DFT results

According to r2SCAN+rVV10, K2PtICl3 (Amm2) has a ΔHf of -1.5 eV per atom.
According to r2SCAN+rVV10, Mg3AsP (P21/m) has a ΔHf of -0.7 eV per atom.
At the DFT (r2SCAN) level, Sc12Co6Te (Im-3) shows a ΔHf of -0.3 eV per atom.
According to DFT (r2SCAN), Y5Pd2Te (I4/mcm) has a ΔHf of -0.8 eV per atom.
At the DFT (r2SCAN) level, LaY5In6 (Immm) shows a ΔHf of -0.6 eV per atom.
At the DFT (r2SCAN) level, Ni4BP (C2/c) shows a ΔHf of -0.4 eV per atom.
At the DFT (r2SCAN) level, V2Pd5Au5 (P-1) shows a ΔHf of -0.2 eV per atom.
According to r2SCAN+U, TlHg2UCl6 (Fm-3m) has a ΔHf of -1.3 eV per atom.
At the r2SCAN+rVV10 level, SrPuBr4 (R-3m) shows a ΔHf of -2.1 eV per atom.
At the DFT (r2SCAN) level, AcMgPuO6 (P312) shows a ΔHf of -2.9 eV per atom.
At the DFT (r2SCAN) level, Ta3Co20B6 (Fm-3m) shows a ΔHf of -0.2 eV per atom.
According to DFT (r2SCAN), RuIr2 (P-3m1) has a ΔHf of 0.0 eV per atom.
At the r2SCAN+rVV10 level, SnNbI6 (C2/m) shows a ΔHf of -0.5 eV per atom.
According to r2SCAN+U+rVV10, CsRbFeI4 (P-1) has a ΔHf of -1.2 eV per atom.
At the r2SCAN+rVV10 level, FrRb3Na2Bi2 (P3m1) shows a ΔHf of -0.5 eV per atom.
According to DFT (r2SCAN), UAm6O12 (R-3) has a ΔHf of -3.4 eV per atom.